With DFT-PBE, we obtain for Cu1 K1 Nb2 O6 (space group R32) (remark: doubtful: the cell and its end members may not have kept one structure) a mixing enthalpy with respect to R-3c CuNbO3 and R-3c KNbO3 of 68.55 meV per atom.